Relaxed structures from a DFT study of one F atom on free-standing graphene with a divacancy whose 4 rim atoms are replaced by N

They can include metastable forms, forms that only their symmetry keeps from distorting, and reference structures, such as a clean host or a free molecule. Many lattices were held, and may come from another functional. Learned potentials proposed many of the starting structures, and made any amorphous part.

A sheet (66 C, 1 F and 4 N atoms, net moment 1 μB), relaxed in r2SCAN+rVV10:
71
Lattice="14.7365 0 0 -7.3683 12.7622 0 0 0 14" pbc="T T F"
C 6.793 10.279 5.847
N 7.944 10.939 5.821
C 5.509 11.027 5.845
N 5.504 12.354 5.809
C 11.717 0.284 5.927
C 6.747 8.853 5.931
C -5.62 10.289 5.94
C 4.294 10.274 5.921
C 3.065 10.977 5.931
C 3.079 12.387 5.941
C 9.222 0.343 5.981
C 6.753 0.355 6.024
C 6.769 1.771 6.037
C 9.244 1.754 6.004
C 10.503 2.44 6.04
C 8.009 2.468 6.023
C 8 3.887 6.032
C 6.769 4.597 6.035
C 9.237 4.586 6.042
C 4.295 6.027 6.042
C 6.76 6.015 6.012
C 9.219 6.011 6.028
C 3.067 6.737 6.028
C 5.525 6.729 6.003
C 7.986 6.716 5.999
C 10.44 6.734 6.036
C 5.52 8.144 5.961
C 7.971 8.142 5.963
C -4.315 8.158 6.01
C -1.869 8.175 6.023
C 0.597 8.168 6.015
C 3.064 8.155 5.983
C -3.104 8.886 6.01
C -0.633 8.877 6.011
C 1.829 8.867 5.982
C 4.292 8.856 5.953
C 9.185 8.861 5.973
C -3.138 10.321 6.02
C -0.644 10.294 6.004
C 1.825 10.277 5.96
C -4.377 11.038 6.033
C -1.881 11.008 6.028
C 0.596 10.991 5.983
C -1.858 12.418 6.046
C 0.611 12.408 5.993
C 4.283 0.373 6.108
C 11.737 1.722 6.052
C 4.299 1.786 6.125
C 5.539 2.486 6.075
C 5.534 3.895 6.067
C 10.47 3.874 6.069
C 4.296 4.605 6.093
C 11.693 4.596 6.103
C -3.067 6.028 6.07
C -0.616 6.047 6.1
C 1.835 6.036 6.078
C 0.606 6.748 6.065
C -1.851 6.752 6.06
C 3.075 2.49 6.201
C 12.993 2.454 6.229
C -1.817 3.904 6.177
C 3.075 3.906 6.175
C -0.598 4.627 6.208
C 1.834 4.621 6.188
C -4.348 12.478 6.153
N 1.869 0.42 6.341
C 0.62 3.939 6.319
C 1.877 1.727 6.354
N -0.631 1.805 6.498
C 0.587 2.498 6.721
F 0.689 2.552 8.191

A sheet (66 C, 1 F and 4 N atoms, net moment 1 μB), relaxed in r2SCAN+rVV10:
71
Lattice="14.7365 0 0 -7.3683 12.7622 0 0 0 14" pbc="T T F"
N 1.869 0.421 5.968
C 1.869 1.741 6.013
N -0.553 1.811 6.042
C 4.286 0.377 6.118
C 4.303 1.788 6.123
C 0.565 2.473 6.087
C 3.078 2.493 6.114
C -4.35 12.484 6.084
C 9.219 0.341 6.242
C 6.752 0.355 6.18
C 6.769 1.772 6.186
C 9.242 1.752 6.244
C 5.542 2.488 6.166
C 8.009 2.467 6.219
C 0.618 3.916 6.236
C 3.076 3.907 6.179
C 5.537 3.897 6.196
C 8 3.886 6.235
C 1.834 4.615 6.218
C 4.299 4.607 6.203
C 6.771 4.597 6.228
C -3.071 6.034 6.239
C 1.833 6.035 6.227
C 4.295 6.028 6.235
C -0.622 6.051 6.222
C 0.604 6.75 6.219
C 3.064 6.737 6.235
C 10.436 6.738 6.244
C -1.855 6.756 6.225
C -4.319 8.163 6.241
C -1.873 8.179 6.215
C 0.592 8.168 6.216
C 3.06 8.155 6.248
C -3.107 8.89 6.22
C -0.638 8.878 6.205
C 1.825 8.866 6.233
C -3.143 10.323 6.19
C -0.649 10.295 6.191
C 1.82 10.276 6.239
C -4.381 11.039 6.187
C -1.884 11.009 6.17
C 0.591 10.991 6.208
C -1.859 12.42 6.156
C 0.607 12.406 6.206
C 10.504 2.434 6.286
C -1.819 3.928 6.305
C 10.47 3.876 6.278
C -0.609 4.631 6.251
C 9.241 4.585 6.257
C 11.691 4.605 6.273
C 6.76 6.017 6.256
C 9.219 6.013 6.258
C 5.525 6.73 6.26
C 7.985 6.718 6.271
C 5.518 8.145 6.291
C 7.97 8.143 6.296
C 4.288 8.856 6.284
C 6.744 8.854 6.324
C 9.182 8.864 6.277
C -5.623 10.293 6.297
C 4.286 10.271 6.322
C 3.058 10.974 6.286
C 3.071 12.383 6.293
C 11.705 0.281 6.388
C 11.72 1.712 6.354
C 6.789 10.279 6.412
N 7.937 10.94 6.425
C 5.499 11.026 6.433
N 5.493 12.344 6.516
C 13.014 2.46 6.553
F 13.187 2.398 8.032

A sheet (66 C, 1 F and 4 N atoms, net moment 1 μB), relaxed in r2SCAN+rVV10:
71
Lattice="14.7365 0 0 -7.3683 12.7622 0 0 0 14" pbc="T T F"
N 1.883 0.416 5.952
C 1.878 1.738 5.998
N -0.566 1.819 5.976
C 0.586 2.476 6.006
C 4.303 0.375 6.1
C 6.771 0.355 6.145
C 4.318 1.787 6.1
C 6.786 1.772 6.149
C 3.09 2.491 6.084
C 5.557 2.487 6.133
C 13 2.473 6.098
C -1.803 3.899 6.126
C 0.633 3.905 6.093
C 3.091 3.906 6.12
C -0.589 4.619 6.116
C 1.859 4.615 6.122
C 4.318 4.607 6.149
C -0.602 6.043 6.141
C 1.854 6.029 6.147
C 0.622 6.744 6.149
C -4.361 11.035 6.145
C -1.863 11.007 6.139
C -1.84 12.419 6.131
C -4.335 12.483 6.062
C 9.24 0.346 6.174
C 11.757 1.734 6.187
C 9.261 1.757 6.181
C 10.518 2.446 6.18
C 8.025 2.469 6.17
C 5.553 3.896 6.153
C 8.016 3.888 6.177
C 10.486 3.878 6.168
C 6.786 4.598 6.177
C 9.25 4.59 6.18
C 11.698 4.602 6.16
C -3.054 6.027 6.171
C 4.313 6.025 6.171
C 6.777 6.016 6.199
C 9.235 6.011 6.195
C 3.085 6.735 6.167
C 5.544 6.728 6.199
C 8.001 6.717 6.214
C 10.454 6.734 6.189
C -1.835 6.75 6.161
C 5.538 8.141 6.226
C 7.988 8.14 6.241
C -4.299 8.159 6.195
C -1.852 8.173 6.166
C 0.614 8.164 6.161
C 3.081 8.153 6.183
C -3.088 8.885 6.177
C -0.617 8.874 6.16
C 1.847 8.865 6.177
C 4.31 8.853 6.21
C 9.202 8.86 6.227
C -5.603 10.288 6.236
C -3.123 10.32 6.153
C -0.627 10.294 6.153
C 1.844 10.277 6.187
C 4.312 10.271 6.238
C 0.613 10.991 6.165
C 3.083 10.976 6.215
C 0.63 12.408 6.159
C 3.097 12.389 6.207
C 11.721 0.297 6.262
C 6.764 8.848 6.264
C 6.812 10.273 6.332
N 7.958 10.936 6.333
C 5.53 11.005 6.337
N 5.486 12.334 6.39
F 13.601 0.08 8.048

A sheet (66 C, 1 F and 4 N atoms, net moment 1 μB), relaxed in r2SCAN+rVV10:
71
Lattice="14.7365 0 0 -7.3683 12.7622 0 0 0 14" pbc="T T F"
F 14.094 0.964 5.948
N -0.58 1.856 7.615
N 1.866 0.414 7.671
C 1.867 1.737 7.672
C 0.593 2.482 7.667
C 3.078 2.492 7.74
C 12.962 2.474 7.741
C 9.222 0.342 7.843
C 4.287 0.374 7.776
C 6.753 0.353 7.814
C 11.736 1.725 7.815
C 4.303 1.786 7.762
C 6.77 1.771 7.809
C 9.243 1.754 7.835
C 10.499 2.442 7.822
C 5.542 2.486 7.79
C 8.009 2.468 7.823
C -1.822 3.898 7.796
C 0.619 3.904 7.765
C 3.077 3.907 7.778
C 5.537 3.897 7.805
C 7.999 3.887 7.826
C 10.467 3.875 7.821
C -0.606 4.616 7.788
C 1.846 4.614 7.794
C 4.303 4.609 7.805
C 6.769 4.598 7.826
C 9.232 4.589 7.833
C 11.679 4.599 7.829
C -3.072 6.025 7.844
C -0.619 6.038 7.817
C 1.838 6.028 7.821
C 4.297 6.026 7.833
C -1.853 6.747 7.839
C 0.605 6.741 7.827
C 3.068 6.735 7.837
C 0.595 8.16 7.842
C -0.636 8.871 7.844
C -0.645 10.291 7.838
C -1.881 11.005 7.827
C 0.595 10.988 7.842
C -1.857 12.417 7.808
C 0.612 12.405 7.832
C -4.353 12.482 7.767
C 11.716 0.279 7.904
C 6.76 6.017 7.85
C 9.217 6.01 7.854
C 5.527 6.731 7.854
C 7.983 6.718 7.87
C 10.436 6.732 7.858
C 5.521 8.144 7.883
C 7.97 8.141 7.903
C -4.317 8.158 7.872
C -1.87 8.169 7.85
C 3.064 8.153 7.857
C -3.105 8.883 7.865
C 1.828 8.863 7.855
C 4.291 8.856 7.881
C 6.746 8.852 7.92
C 9.184 8.86 7.904
C -5.62 10.286 7.942
C -3.14 10.318 7.851
C 1.824 10.274 7.862
C 4.293 10.274 7.91
C -4.379 11.033 7.858
C 3.064 10.975 7.888
C 3.08 12.386 7.878
C 6.792 10.279 8.006
C 5.507 11.028 7.998
N 5.5 12.354 8.026
N 7.94 10.935 8.052
